Computed values

Compound & Space group & System & Theory & Remark & Result \\
\hline
Ti3AlC & Pm-3m & As substituting for Al, 14.3% As & N12 & - & electronic DOS in a window of about ±0.4 eV centered on the Fermi energy 0.767 states/eV per atom \\
Nb7Rh & R-3m & neutral Nb vacancy (site 1 of 3), 32-atom cell & HSE & - & electronic DOS in a window of about ±0.4 eV centered on the Fermi energy 0.769 states/eV per atom \\
ZrAu3 & Pmmn & - & GGA-PBEsol & - & electronic DOS in a window of about ±0.4 eV centered on the Fermi energy 0.449 states/eV per atom \\
strontium indium aluminum germanide SrInAlGe$_{2}$ & #156 & Ga at the Al position ($\mathrm{Ga_{Al}}$), 1-in-9 replacement & HSE & - & electronic DOS in a window of about ±0.4 eV centered on the Fermi energy 0.090 states/eV per atom \\
RuCo2Ni3Al6 & I4mm & neutral Al vacancy (site 3 of 3), 24-atom cell & HSE & - & electronic DOS in a window of about ±0.4 eV centered on the Fermi energy 0.261 states/eV per atom; DOS spin polarization near E$_{F}$ 12.15 %; cell spin magnetic moment 4.927 Bohr magnetons; maximum local spin moment 1.449 Bohr magnetons \\
MgPt$_{9}$Al$_{2}$ intermetallic & #123 & - & HSE & - & electronic DOS in a window of about ±0.4 eV centered on the Fermi energy 0.521 states/eV per atom \\
magnesium lutetium scandium boride MgLuScB$_{6}$ & #187 & - & r2SCAN+SOC & - & electronic DOS in a window of about ±0.4 eV centered on the Fermi energy 0.217 states/eV per atom; alloy formation enthalpy from the P6/mmm parent compounds MgSc$_{2}$B$_{6}$ and MgLu$_{2}$B$_{6}$ 3.301 meV atom⁻¹ \\
BaPd$_{2}$Bi$_{3}$ intermetallic & #166 & neutral Pd-site vacancy ($\mathrm{V_{Pd}}$) (next to 6 Bi), periodic cell with 24 atoms & HISS & - & electronic DOS in a window of about ±0.4 eV centered on the Fermi energy 0.295 states/eV per atom \\
BaMgAl$_{3}$ intermetallic & #119 & Li at the Mg position ($\mathrm{Li_{Mg}}$), 1-in-9 replacement & LDA & - & electronic DOS in a window of about ±0.4 eV centered on the Fermi energy 0.400 states/eV per atom \\
Ti3Ru2Sn3 & P-62m & - & HSE & - & electronic DOS in a window of about ±0.4 eV centered on the Fermi energy 0.378 states/eV per atom \\
Zr$_{3}$Ti$_{5}$Cd$_{4}$Au$_{4}$ intermetallic & #6 & - & r²SCAN & - & electronic DOS in a window of about ±0.4 eV centered on the Fermi energy 0.667 states/eV per atom; alloy formation enthalpy from the P21/m parent compounds Ti$_{2}$CdAu and Zr$_{2}$CdAu 16.93 meV atom⁻¹ \\
PtAu2 & I4/mmm & Fe substituting for Pt, 1 in 9 & r2SCAN+rVV10 & doubtful & electronic DOS in a window of about ±0.4 eV centered on the Fermi energy 0.454 states/eV per atom; cell spin magnetic moment 3.816 Bohr magnetons \\
BaAu$_{4}$In$_{6}$ intermetallic & #187 & Ag at the In position ($\mathrm{Ag_{In}}$) (11-fold site), 1-in-18 replacement & r²SCAN & - & electronic DOS in a window of about ±0.4 eV centered on the Fermi energy 0.343 states/eV per atom \\
Zr2Ta2WC5 & C2/m & B substituting for C (next to 3 Ta and 3 Zr), 1 in 15 & GGA-PBEsol & - & electronic DOS in a window of about ±0.4 eV centered on the Fermi energy 0.276 states/eV per atom \\
Mg$_{2}$Hf$_{2}$Pt$_{3}$ intermetallic & #160 & - & GGA-PBEsol & - & electronic DOS in a window of about ±0.4 eV centered on the Fermi energy 0.386 states/eV per atom \\
In$_{2}$Y$_{6}$CO & #225 & neutral O self-interstitial ($\mathrm{O_{i}}$), periodic cell with 30 atoms & HISS & - & electronic DOS in a window of about ±0.4 eV centered on the Fermi energy 0.358 states/eV per atom \\